First-principles data

compound	theory	relative energy E_rel (reference: P212121 structure) [meV/atom]
β-quartz SiO₂	GGA-PBEsol	6.86